Simulation summary

| Crystal | Symmetry | System | Functional | Remark | Result |
|---|---|---|---|---|---|
| clean Ge(100)-p(2×2) surface with asymmetric dimers | - | O atom (bonded to O, and to Ge of the surface; one of 2 alike) of intact adsorbed O2, areal coverage of 0.78 per square nanometer | PBEsol ΔSCF on r2SCAN+rVV10 geometries | at best metastable, as a reacted form is lower; less sure, as electrons probably drifted into a level that the hole pulls down | O 1s binding energy (referenced to the vacuum level of the adsorbate-free surface, calibrated to one measured line) 535.89 eV |
| cyclo[C(CH2CH3)CH(O)CHCHCH]* → cyclo[C(CHCH3)CH(O)CHCHCH]* + H* on Rh(100) | - | - | harmonic transition-state theory on RPBE//rev-vdW-DF2 | - | log10 of the forward rate constant in s⁻¹ at 200 °C 8.9; log10 of the forward rate constant in s⁻¹ at 300 °C 9.6; log10 of the forward rate constant in s⁻¹ at 400 °C 10.1; lg(k_rev/s⁻¹) at 300 °C, site-normalised, unit coverages 7.9 |
| 4H-SiC | P63mc | B on Si's site next to Mg on Si's site, 4H polytype, charge -1, spin 1, on the quasi-cubic site of Si and the quasi-cubic site of Si, about C1 symmetry | HSE06 | the ground state is unsure | N↑ − N↓ summed over all B atoms 0.00 electrons; N↑ − N↓ summed over all C atoms 1.82 electrons; N↑ − N↓ summed over all Mg atoms 0.11 electrons; N↑ − N↓ summed over all Si atoms 0.07 electrons |
| monoclinic zirconium dioxide | P21/c, monoclinic | Ge-Nb pair (GeZr–NbZr), charge -2, spin 1/2, about C1 symmetry, nucleus: Ge with 3 O at 1.95 to 2.02 Å, part of the defect, 3.09 Å from the atom with the most spin | HSE06 | the isotropic part lacks core polarization | ⁷³Ge isotropic HF parameter a 4.40 MHz; ⁷³Ge axial hyperfine parameter b (defined by A∥ = a + 2b) -0.30 MHz |
| pristine Al(111) | - | W atom (in C6O5W; bonded to 6 C, and to Al of the surface) of reacted W(CO)6 (split into C6O5W (on Al) and O (on Al)), areal coverage of 0.91 per square nanometer | r2SCAN on r2SCAN+rVV10 geometries | other products may be lower | initial-state Bader charge of W (no core hole) 1.48 e; Bader atomic charge q(W) in the core-hole final state, hole charge counted 1.20 e; extra electrons in the adsorbate's Bader volumes with the core hole relative to the ground state (overestimate of charge transfer) 0.60 |
| planar-constrained hexagonal h-GaN with 12.5% of the cations replaced by Be and 12.5% by Sn | - | relaxed lattice parameters and positions (zero stress), one Ga36Be6Sn6N48 SQS, no configurational averaging | r2SCAN+rVV10 | not checked against measurements | relative energy (wurtzite phase = 0) 412.3 meV per formula unit |
| α-cristobalite SiO2(101) slab bearing 4.9 single silanols (≡Si-OH) per square nanometer of surface | - | band of the Si-O stretch of OH bonded to Hf and Si (one mode per cell) at the reacting site after the step Hf-O-H* + ZrCl4 → Hf-O-ZrCl3* + HCl (earlier: HfCl4 binds at O-H and loses Cl as HCl, then H2O replaces the grafted group's Cl with OH, releasing HCl (three times)), lateral cell size 1.6 nm² | r2SCAN+rVV10 | the product may have lower forms | mean bond distance of the stretching bonds 1.686 Å; longitudinal Cartesian force constant between the bonded atoms 17.3 eV/Å² |
| the gas-phase ligand exchange VOCl3 + SiH2Cl2 → VH(O)Cl2 + SiHCl3 | - | - | PBE0-D3(BJ)//ωB97X-D3(BJ) | not checked against measurements | H(products) − H(reactants) at 298 K 41.3 kJ mol⁻¹ |
| a-SiO2 on a-InGaZnO4 | - | O atom (bonded to 1 Ga at 1.94 Å and 3 Zn at 1.98 to 2.09 Å; 2.9 Å from the defect's centre; 2.2 Å into the amorphous InGaZnO4 from the interface) at interstitial O (charge -2; 1.8 Å into the amorphous InGaZnO4 from the interface) in a stack | r2SCAN ΔSCF on HSE06 geometries | atoms' shifts narrowly missed their lab check; one small model of the interface; includes a wider rearrangement of the stack | O 1s XPS peak shift toward higher binding energy from the average position inside the amorphous InGaZnO4 before the defect is introduced -0.03 eV |
| W on Ga's site with added H near the interface of amorphous Al2O3 on β-Ga2O3(-201) | - | interface 1, 0.3 Å deep in β-Ga2O3 | HSE06 | one site in one model; the passivant doesn't stay bonded at the defect; not checked against measurements | Eb(H) at constant q = +3 (vs. free H atom, Eb > 0 means bound) 2.56 eV; Eb(H) at constant q = +2 (vs. free H atom, Eb > 0 means bound) 1.85 eV; binding energy (positive if bound) relative to a free H atom (Fermi level at the VBM of β-Ga2O3) 5.24 eV; binding energy (positive if bound) relative to a free H atom (Fermi level at mid-gap of β-Ga2O3) 3.14 eV |
| H_i defect in amorphous In-Si-Zn oxide, cation ratio In:Si:Zn = 3:1:2 | - | - | HSE06 | a learned potential made the glass; not checked against measurements; the RPA puts such levels lower in energy; some of its traps are shallow in r2SCAN, and may ionise in a larger cell | standard deviation over sites of the Fermi level at which charge states +1 and -1 have equal formation energy 0.26 eV; spread (1σ) of the +1/-1 defect transition level over sites, once any downhill hop has occurred in each charge state 0.25 eV |
| amorphous InGaZnO_x (In/Ga/Zn molar ratio 5/1/6) | - | O atom (bonded to 1 In and 3 Zn; 3.30 Å from the defect) at an O vacancy with one H 2.4 Å away (charge -1; as H on metal; the missing O was bonded to 1 In and 2 Zn; the metals nearest to the vacant site are Zn at 1.5 Å, Zn at 1.6 Å, In at 2.4 Å, Zn at 2.8 Å and Zn at 2.9 Å) | r2SCAN | such values missed their lab check; a learned potential made the glass; it may ionize in a larger cell; metals trap two of the electrons, and in HSE06 such forms are almost never as stable as charge +1 | ¹⁷O quadrupole coupling constant (C_Q) 1.72 MHz; asymmetry parameter of the nuclear quadrupole interaction 0.56 |
| Si2H6 adsorbed on Si-terminated CoSi2(111) precovered with 2.7 Me-amd per nm² | - | 1.49 nm² cell, Me-amd: N,N'-dimethylacetamidinate | optB88-vdW//rev-vdW-DF2 | the same calculation in rev-vdW-DF2 missed its lab check on clean surfaces; the layer has a lower arrangement that the search missed | adsorption energy E_ads (negative = bound) -0.90 eV |
| cubic hafnium monocarbide | Fm-3m, cubic | vacancy-mediated migration of Co, Hf-site substitutional–vacancy pair, vacancy also on the Hf site | PBEsol on r2SCAN geometries | not checked against measurements | solute–vacancy binding enthalpy at 0 K (positive when the pair is bound) 1.77 eV |
| non-crystalline Ga-Zn oxide of metal composition Ga:Zn = 1:2 | - | O atom (bonded to 4 Zn; 3.20 Å from the defect) at interstitial H (charge -1; as H on metal; nearest metals Zn at 1.6 Å, Zn at 1.7 Å, Ga at 2.7 Å, Zn at 3.0 Å and Ga at 3.5 Å) | r2SCAN | not checked against measurements; a learned potential made the glass; usually not the lowest form at this charge; includes a lasting rearrangement of the glass; without the cell's charged background, about 0.2 eV higher per unit of positive charge; with the core hole its sign may differ | initial-state O 1s binding energy relative to the average for oxygen in the defect-free film -0.27 eV; initial-state O 1s core-level binding energy shift relative to the same atom in the defect-free structure -0.12 eV |
| water-induced Si–O bond scission in aqueous Si(OSiH3)(OH)2-OSiH3 (a molecular model of SiO2) | - | 2 additional explicit water molecules, pure water, associative mechanism | r2SCAN-D4/SMD//B3LYP-D4 | this method missed its lab check | Gibbs free energy barrier at 25 °C (largest rise from the reactants or any preceding minimum) 75.2 kJ mol⁻¹; lg(k/s⁻¹) per bond from Eyring theory in pure H2O at 25 °C -0.4 |
| W_Si close to the SiO2–Si3N4 interface | - | a-SiO2 side, 1.2 Å from interface 2, local coordination 1 N + 3 O | r2SCAN | one site in one model; a metastable level in HSE06; includes a wider rearrangement of the stack; not converged with the cell's size; the same calculation in HSE06 missed its lab check | Fermi level above the amorphous Si3N4 VBM at which charge states -1 and -2 have equal formation energy 2.67 eV |
| unsupported (001) nanosheet comprising 6 cationic layers of m-Hf0.5Zr0.5O2 (P21/c) | - | Hf and Zr in alternate planes, 2×1 cell, bare, doped with 1 Si for Hf per 53 Å² cell, dopants in the outermost cation layer at the face with the lower vacuum level before doping | r2SCAN on r2SCAN+rVV10 geometries | the same calculation in r2SCAN+rVV10 missed its lab check; includes a lasting rearrangement of the host | E_seg (vs. middle of the slab, negative = favorable) -1.592 eV per Si |
| reactant complex of the gas-phase abstraction Ru(cymene)(tmm) + F → Ru(cyclo[C(C(CH3)2)CHCHC(CH3)CHCH])(tmm) + HF | - | doublet; cymene: p-cymene, tmm: trimethylenemethane | ωB97M-V//ωB97X-D3(BJ) | not checked against measurements | 298 K enthalpy referenced to the isolated reactants -218.3 kJ mol⁻¹ |
| SiHCl2 adsorbed on Si-terminated tetragonal WSi2(112) precovered with 14.5 F per nm² | - | 1.24 nm² cell | rev-vdW-DF2 | this method missed its lab check on clean surfaces; the surface itself rearranges; the layer rearranges into a higher form than its reference, and a lower one may exist; an adsorbed state may be short-lived; the layer has a lower arrangement that the search missed; may include a further rebuilding of the surface | ΔE_ads relative to the clean surface (positive = weaker adsorption) 0.89 eV |
| zinc-blende cadmium telluride | - | Cd-site vacancy (VCd), N↑ − N↓ equivalent to 0 μB at q = 0 and 1 μB at q = -1 | HISS | one charge is never the lowest (negative U); one vibration describes it poorly; from an extrapolated curve; such barriers missed their lab check, and real ones can be far lower | Eb (Marcus), electron capture, q = 0 0.02 eV; classical hole-capture energy barrier from the crossing of the configuration-coordinate curves, initial charge -1 0.40 eV; Eb (Marcus), hole capture, q = -1 0.08 eV |
| bare zinc-blende ZnS(110) | - | surface Zn atom (bonded to 3 S, and to N of the adsorbate; 0.2 Å below the adsorbate-free surface's top heavy atom) beside intact adsorbed pyridine, coverage 0.82 per nm² | r2SCAN ΔSCF on r2SCAN+rVV10 geometries | its lab check passed, but had no case like this; its calibration, in a metal, may not carry over | Zn 2p3/2 binding energy (referenced to the vacuum level of the adsorbate-free surface, calibrated to one measured line) 1027.04 eV |
| MoF6 adsorbed on bare bixbyite In2O3(111) | - | coverage 0.56 per nm², intact | r2SCAN+rVV10 | partly dissociated, with a bond stretched by over 18%; at best metastable, as a reacted form is lower in r2SCAN+rVV10; a bond of the surface opens | net Bader charge of the adsorbate -0.55 e; vacuum level shift upon adsorption 0.86 eV |
| the second intermediate in the aqueous cleavage of the Si-N bond of Si(NH2)2F-N(SiH3)2 (a cluster model of silicon nitride) by H3PO4 with H3O⁺ | - | 3 further explicit waters, etchant at 1 mol/L, its parts already together, associative path; at this point: adduct | ωB97M-V/SMD//B3LYP-D4 | - | Si-N Wiberg bond order (bond to the leaving group) 0.75; IAO net charge q(Si) of the central atom 1.86 e; partial charge on the leaving nitrogen from intrinsic atomic orbital analysis -1.35 e; Si–O Wiberg index for the newly created bond 0.65 |
| N vacancy with added 2 H near the interface of pseudomorphic Al0.25Ga0.75N on GaN(0001) | - | 1.6 Å inside GaN from interface 1, Al0.25Ga0.75N/GaN on the (0001) Ga face | HISS | one site in one model; a metastable level in HSE06; the passivant doesn't stay bonded at the defect; its depth differs with its charge; the same calculation in HSE06 missed its lab check | (+3/+2) charge transition level above the VBM of GaN 2.72 eV |
| cubic zinc telluride | F-43m, cubic | Cl-vacancy pair (ClTe–VZn), charge -1, C3v symmetry, local vibrational mode: the only one, mostly of atoms other than the defect's Cl, in a phonon gap | r2SCAN | its lab check passed, but had no case like this | isotope shift of the harmonic wavenumber for ³⁷Cl in place of ³⁵Cl at the defect's Cl -0.3 cm-1 |
| bare m-HfO2(001) surface | - | Si atom (bonded to 4 O, and to O of the surface) of intact adsorbed Si(OEt)4, areal coverage of 0.95 per square nanometer | HSE06 ΔSCF on r2SCAN+rVV10 geometries | its lab check passed, but had no case like this; the surface is metastable, as it has a lower form; partly dissociated, with a bond stretched by over 18%; at best metastable, as a reacted form is lower | Si 2p3/2 binding energy (referenced to the vacuum level of the adsorbate-free surface, calibrated to one measured line) 108.16 eV |
| c-silicon | - | Al-Li pair (Al(Si)–Li(i)), charge 0, C3v symmetry, local vibrational mode: the only one, shared by the defect's Al and Li | RPBE at r2SCAN's lattice | - | ω_harm (64-site cell, 1 k-point) 540 cm-1 |
| Ni2Si | Pnma | Nb migration by the vacancy mechanism, on Ni's site, paired with a vacancy of Ni, axes b < a < c | RPBE on r2SCAN geometries | not checked against measurements | solute–vacancy binding enthalpy at 0 K (positive when the pair is bound) 0.21 eV |
| bixbyite yttria | - | Al-O pair (Al(Y)–O(i)), 0 charge state, on the yttrium site with 6 oxygen neighbors between 2.25 and 2.33 Å | r2SCAN | such values missed their lab check, which had only other elements | ΔEB(Y 3d) w.r.t. perfect bulk (initial-state approx., 1 atom, 3.2 Å from defect center) 0.05 eV; Y 3d binding-energy shift from the defect-free crystal in the initial-state approximation (average of 2 atoms 3.4 Å from the defect center) -0.04 eV; Y 3d BE(defective) − BE(pristine), initial state only, 2-atom mean for the lower-valued of 2 kinds of site at 3.6 Å from the defect centre 0.12 eV; initial-state Y 3d core-level shift (CLS, binding-energy scale) from pristine bulk for one atom in the shell 3.6 Å from the defect center, higher in value of the shell's 2 site classes 0.23 eV; ΔEB(Y 3d) w.r.t. perfect bulk (initial-state approx., 1 atom, 4.0 Å from defect center) 0.24 eV |
| gaseous CoCp(vtms) | - | name: (cyclopentadienyl)(vinyltrimethylsilane)cobalt | ωB97X-D3(BJ) | - | shortest center-to-ligand Co-C distance 1.996 Å; max. central atom-ligand distance d(Co-C) 2.316 Å; Cp-Co-vtms angle 153 degrees |
| an As vacancy near the interface of HfO2 on Ga-terminated GaAs(001) | - | 4.7 Å into the GaAs from interface 1, the upper cation-terminated (001) face of GaAs against HfO2, at a site bonded to 4 Ga, Fermi level at the VBM of GaAs, against grey As | r2SCAN | one site in one model; the defect moves or rebonds away from this site; not converged with the cell's size; not checked against measurements | formation energy of the defect with charge q = -2 5.00 eV |